DFT results

Q: What does r²SCANh give for BaSr7Ti8O24 (space group Pm-3m)?
A: The theoretical band gap is 3.1 eV.

Task: estimate the r²SCAN+rVV10 result for Sb2Se3 (space group P21/m).
Answer: theoretical band gap 0.5 eV
As measured, Sb2Se3 (phase not stated) has a band gap of 1.2 eV (direct, approximate).

Task: estimate the r²SCAN result for Li2LuYFe2H12 (space group I-42d).
Answer: theoretical band gap 2.2 eV

Q: What does r²SCAN+U give for Li2MnF4 (space group #59)?
A: The theoretical band gap is 3.9 eV.

Q: What does r²SCAN+rVV10 give for K2Se3 (space group #71)?
A: The theoretical band gap is 0.9 eV.

Task: estimate the r²SCAN result for AgZn2GaSe4 (space group I-42m).
Answer: theoretical band gap 1.3 eV

Q: What does r²SCAN0 give for CaHgO2 (space group R-3m)?
A: The theoretical band gap is 4.8 eV.

Task: estimate the GGA-PBEsol result for η-AuSn4 (space group #68).
Answer: theoretical band gap 0.0 eV

Q: What does HSE give for Tl4SnTe3 (space group #140)?
A: The theoretical band gap is 0.2 eV.

Q: What does r²SCAN+rVV10 give for C18H5 (space group #10)?
A: The theoretical band gap is 0.6 eV.

Task: estimate the HSE result for TmYO2BrCl (space group #156) (remark: 4f levels left out).
Answer: theoretical band gap 5.0 eV

Q: What does r²SCAN give for Ta2ReAu3 (space group #129)?
A: The theoretical band gap is 0.0 eV.

Task: estimate the GW (G₀W₀@r²SCAN) result for Rb4Re2O9 (space group #1) (start: r²SCAN).
Answer: theoretical band gap 5.3 eV

Q: What does HSE give for BaRe2O8 (space group #70)?
A: The theoretical band gap is 5.5 eV.

Task: estimate the r²SCAN result for Zn3BeS4 (space group #31).
Answer: theoretical band gap 3.4 eV

Q: What does DD-r²SCANH with spin-orbit coupling give for AgTaI6 (space group #148)?
A: The theoretical band gap is 1.2 eV.

Q: What does r²SCAN give for Fe3Co3Rh2 (space group #123)?
A: The theoretical band gap is 0.0 eV.

Q: What does r²SCAN+rVV10 give for Bi(IO3)(SeO3) (space group #14)?
A: The theoretical band gap is 3.0 eV.

Q: What does HSE06 with spin-orbit coupling give for GeTe (space group #186)?
A: The theoretical band gap is 0.5 eV.
As measured, GeTe (R3m) has an optical gap of 0.8 eV (crystalline, approximate absorption edge, probably Burstein-shifted above the true gap).

Q: What does HSE give for LiTiPtTl (space group #216)?
A: The theoretical band gap is 1.2 eV.

Q: What does DD-r²SCANH with spin-orbit coupling give for CuGaSi2As4 (space group #82)?
A: The theoretical band gap is 1.0 eV.

Q: What does HSE give for ZrSiO4 (space group Cmcm)?
A: The theoretical band gap is 4.5 eV.
When ZrSiO4 (amorphous) is measured, the band gap is 6.0 eV.

Task: estimate the HSE result for Zn4Ga5Al3O16 (space group #160).
Answer: theoretical band gap 4.1 eV

Task: estimate the HSE result for Tl2MgNiAl10F36 (space group #2).
Answer: theoretical band gap 6.6 eV